r2SCAN+rVV10 run on Cd5Te4S in Imm2 finished: shallow-donor binding energy in the hydrogenic effective-mass approximation = 12.9 meV, a_B* of a hydrogen-like donor = 53.3 Å, static dielectric constant for point-charge screening = 10.5
r2SCAN+rVV10 run on As1 Ru1 Te1 in P2₁/c, monoclinic finished: shallow-donor binding energy in the hydrogenic effective-mass approximation = 24.2 meV, a_B* of a hydrogen-like donor = 11.2 Å, static dielectric constant for point-charge screening = 25.3
DFT-r2SCAN run on AgAl₅S₈ (silver aluminum sulfide) in F4̄3m, cubic finished: shallow-donor binding energy in the hydrogenic effective-mass approximation = 34.3 meV, a_B* of a hydrogen-like donor = 19.2 Å, static dielectric constant for point-charge screening = 10.9
DFT-r2SCAN run on SrZnO₂ (strontium zinc oxide) in Pnma, orthorhombic finished: shallow-donor binding energy in the hydrogenic effective-mass approximation = 35.8 meV, a_B* of a hydrogen-like donor = 15.2 Å, static dielectric constant for point-charge screening = 13.1
DFT-r2SCAN run on tetragonal LiBO₂ finished: shallow-donor binding energy in the hydrogenic effective-mass approximation = 176.24 meV, a_B* of a hydrogen-like donor = 5.5 Å, static dielectric constant for point-charge screening = 7.5
DFT-r2SCAN run on beta-Ge₃N₄ finished: shallow-donor binding energy in the hydrogenic effective-mass approximation = 45.5 meV, a_B* of a hydrogen-like donor = 16.9 Å, static dielectric constant for point-charge screening = 9.3
DFT-r2SCAN run on ZnBeSi2N4 in Pc finished: shallow-donor binding energy in the hydrogenic effective-mass approximation = 76.2 meV, a_B* of a hydrogen-like donor = 10.3 Å, static dielectric constant for point-charge screening = 9.1
r2SCAN+rVV10 run on Mg₂HgSe₃ (magnesium mercury selenide) in Cc, monoclinic finished: shallow-donor binding energy in the hydrogenic effective-mass approximation = 27.9 meV, a_B* of a hydrogen-like donor = 26.0 Å, static dielectric constant for point-charge screening = 10.0
DFT-r2SCAN run on B2 N4 Sr3 in Pm3̄m, cubic finished: shallow-donor binding energy in the hydrogenic effective-mass approximation = 37.7 meV, a_B* of a hydrogen-like donor = 13.2 Å, static dielectric constant for point-charge screening = 14.4
DFT-r2SCAN run on O8 Rb1 Se2 Y1 in I4̄, tetragonal finished: shallow-donor binding energy in the hydrogenic effective-mass approximation = 60.9 meV, a_B* of a hydrogen-like donor = 8.3 Å, static dielectric constant for point-charge screening = 15.4
DFT-r2SCAN run on CdZnS2 in P-4m2 finished: shallow-donor binding energy in the hydrogenic effective-mass approximation = 32.4 meV, a_B* of a hydrogen-like donor = 24.7 Å, static dielectric constant for point-charge screening = 9.0
DFT-r2SCAN run on Ag1 Cd1 Cu1 Se4 Si1 in I4̄, tetragonal finished: shallow-donor binding energy in the hydrogenic effective-mass approximation = 12.5 meV, a_B* of a hydrogen-like donor = 52.2 Å, static dielectric constant for point-charge screening = 11.1
DFT-r2SCAN run on Ag2 As1 Cu1 S4 in I4̄, tetragonal finished: shallow-donor binding energy in the hydrogenic effective-mass approximation = 11.8 meV, a_B* of a hydrogen-like donor = 48.9 Å, static dielectric constant for point-charge screening = 12.5
r2SCAN+rVV10 run on In1 Se3 Si1 in R3̄, rhombohedral finished: shallow-donor binding energy in the hydrogenic effective-mass approximation = 16.6 meV, a_B* of a hydrogen-like donor = 36.2 Å, static dielectric constant for point-charge screening = 12.2
DFT-r2SCAN run on GeSi7O16 in Immm finished: shallow-donor binding energy in the hydrogenic effective-mass approximation = 86.3 meV, a_B* of a hydrogen-like donor = 7.5 Å, static dielectric constant for point-charge screening = 11.0
r2SCAN+rVV10 run on Li₂InAlTe₄ (lithium indium aluminum telluride) in I4̄, tetragonal finished: shallow-donor binding energy in the hydrogenic effective-mass approximation = 107.8 meV, a_B* of a hydrogen-like donor = 8.0 Å, static dielectric constant for point-charge screening = 8.4
r2SCAN+rVV10 run on S1 Se1 Si1 in P2₁/c, monoclinic finished: shallow-donor binding energy in the hydrogenic effective-mass approximation = 269.3 meV, a_B* of a hydrogen-like donor = 4.4 Å, static dielectric constant for point-charge screening = 6.1
DFT-r2SCAN run on SrGa₂As₂ (strontium gallium arsenide) in P2/m, monoclinic finished: shallow-donor binding energy in the hydrogenic effective-mass approximation = 6.7 meV, a_B* of a hydrogen-like donor = 60.7 Å, static dielectric constant for point-charge screening = 17.4
r2SCAN+rVV10 run on BaLa₂ZnS₅ (barium lanthanum zinc sulfide) in I4/mcm, tetragonal finished: shallow-donor binding energy in the hydrogenic effective-mass approximation = 25.7 meV, a_B* of a hydrogen-like donor = 14.1 Å, static dielectric constant for point-charge screening = 19.6
r2SCAN+rVV10 run on MgHgZn2Se4 in I-42m finished: shallow-donor binding energy in the hydrogenic effective-mass approximation = 16.7 meV, a_B* of a hydrogen-like donor = 40.2 Å, static dielectric constant for point-charge screening = 10.7
r2SCAN+rVV10 run on Na2LiAlP2 in Ibam finished: shallow-donor binding energy in the hydrogenic effective-mass approximation = 63.5 meV, a_B* of a hydrogen-like donor = 9.8 Å, static dielectric constant for point-charge screening = 11.7
DFT-r2SCAN run on N-phase NaNbO₃ finished: shallow-donor binding energy in the hydrogenic effective-mass approximation = 34.0 meV, a_B* of a hydrogen-like donor = 5.0 Å, static dielectric constant for point-charge screening = 38.8
DFT-r2SCAN run on melilite-type Nd₂Be₂GeO₇ finished: shallow-donor binding energy in the hydrogenic effective-mass approximation = 81.3 meV, a_B* of a hydrogen-like donor = 8.1 Å, static dielectric constant for point-charge screening = 11.1
r2SCAN+rVV10 run on In3AsP2 in Cc finished: shallow-donor binding energy in the hydrogenic effective-mass approximation = 4.2 meV, a_B* of a hydrogen-like donor = 128.4 Å, static dielectric constant for point-charge screening = 13.4